DFT results

Within r²SCAN, Ir_{i}^0 in Y2IrRh3Ge4 (space group P-4m2) (30-atom host supercell, chemical potentials taken from the elemental phases) is found to have an energy of formation of 2.2 eV.

Within PET-MAD-S 1.6 (machine-learned potential), Mg_{Bi}^0 in Mg4Bi3 (space group I-43d) (28-atom supercell, Bi-rich conditions) is found to have an energy of formation of 2.0 eV.

A neutral F vacancy (5-fold site) in Cs2ZnF5 (space group P4/mmm) (32-atom cell, from the pure elements) was studied in PET-MAD-S 1.6 (machine-learned potential), where its energy of formation equals 0.7 eV.

Within r²SCAN, Ti_{Cu}^0 in Ti3Cu (space group Pm-3n) (32-atom supercell, Ti-rich conditions) is found to have an energy of formation of 1.1 eV.

Within optB86b-vdW, Ge_{i}^0 in Ca2Ir3PdGe4 (space group P-4m2) (30-atom host supercell, chemical potentials taken from the elemental phases) (remark: doubtful: it includes the strain energy of another functional's geometry) is found to have an energy of formation of 2.2 eV.

Within r2SCAN+rVV10, Ga_{Co}^0 in Fe3Co4Ga (space group P4/mmm) (32-atom host supercell, chemical potentials taken from the elemental phases) is found to have an energy of formation of 0.9 eV.

Within PET-OMAD-S (machine-learned potential), H_{i}^0 in Sc3Si5 (space group P1) (32-atom supercell, Si-rich conditions) is found to have an energy of formation of 0.2 eV.

Within GGA-PBEsol, Pt_{P}^0 in BaPt2P (space group I41/amd) (32-atom host supercell, chemical potentials taken from the elemental phases) is found to have an energy of formation of 2.1 eV.

Ge_{Ni}^0 in Hf4NiGe (space group I422) (24-atom host supercell, chemical potentials taken from the elemental phases) was studied in LDA (remark: doubtful: it includes the strain energy of another functional's geometry), where its energy of formation equals -1.4 eV.

Within PBEsol+D3, Sn_{S}^0 (site 1 of 2) in Sn2SSe3 (space group P3m1) (36-atom host supercell, chemical potentials taken from the elemental phases) (remark: doubtful: it includes the strain energy of another functional's geometry) is found to have an energy of formation of 1.2 eV.

Within PET-OMat-S (machine-learned potential), V_{Rh}^0 in IrRhPd (space group P-3m1) (54-atom host supercell, chemical potentials taken from the elemental phases) is found to have an energy of formation of 1.7 eV.

V_{O}^0 in AcOCl (actinium oxychloride) (space group P4/nmm) (24-atom host supercell, chemical potentials taken from the elemental phases) was studied in r2SCAN-L, where its energy of formation equals 6.9 eV.

Ca_{La}^0 in CaLa4Se5 (space group I4/m) (30-atom host supercell, chemical potentials taken from the elemental phases) was studied in r²SCAN, where its energy of formation equals 0.0 eV.

Within r2SCAN+SOC, a neutral Mo vacancy (next to 4 Mo and 4 Ta) in Ta5Mo3 (space group Pmm2) (32-atom cell, Mo-rich) (remark: doubtful: it includes the strain energy of another functional's geometry) is found to have an energy of formation of 3.8 eV.

Vac_{O}^0 in Ra2VNbO6 (space group Fm-3m) (30-atom host supercell, chemical potentials taken from the elemental phases) was studied in r²SCAN (remark: not the ground state), where its energy of formation equals 5.2 eV.

Within MACE-MPA-0 (machine-learned potential), Sb_{In}^0 in InAl3As2Sb2 (space group R3m) (32-atom host supercell, chemical potentials taken from the elemental phases) is found to have an energy of formation of 1.2 eV.

Within MS1, Cd_{Zn}^0 in Cd2HgZnTe4 (space group Pmm2) (32-atom host supercell, chemical potentials taken from the elemental phases) (remark: doubtful: it includes the strain energy of another functional's geometry) is found to have an energy of formation of -0.1 eV.

Within MACE-MPA-0 (machine-learned potential), a neutral Hf-on-In antisite (site 3 of 3) in ScHf4In5 (space group P4/mmm) (40-atom cell, from the pure elements) is found to have an energy of formation of 0.1 eV.

V_{Cu}^0 (4-fold site) in Sr2PdCu3Sn4 (space group P-4m2) (30-atom host supercell, chemical potentials taken from the elemental phases) was studied in OFR2 (remark: doubtful: it includes the strain energy of another functional's geometry), where its energy of formation equals 0.5 eV.

Se_{Sn}^0 in Sn2PtSe6 (space group P-31m) (27-atom host supercell, chemical potentials taken from the elemental phases) was studied in r2SCAN+rVV10, where its energy of formation equals 2.0 eV.

V_{As}^0 (4-fold site) in Ba2Ag4BiAs3 (space group P-4m2) (30-atom host supercell, chemical potentials taken from the elemental phases) was studied in HSE06 (remark: doubtful: it includes the strain energy of another functional's geometry), where its energy of formation equals 0.4 eV.

Within GGA-PBEsol, Ni_{Pd}^0 in Pd2NiZn (space group Fm-3m) (32-atom host supercell, chemical potentials taken from the elemental phases) is found to have an energy of formation of 0.6 eV.

Zn_{Sn}^0 in RuZnSn4 (space group I4/mcm) (24-atom host supercell, chemical potentials taken from the elemental phases) was studied in r²SCAN (remark: doubtful), where its energy of formation equals -0.1 eV.

Within r2SCAN+D4+SOC, V_{Sb}^0 in Bi2Sb2Te3 (space group R-3m) (28-atom host supercell, chemical potentials taken from the elemental phases) (remark: doubtful: it includes the strain energy of another functional's geometry) is found to have an energy of formation of 0.5 eV.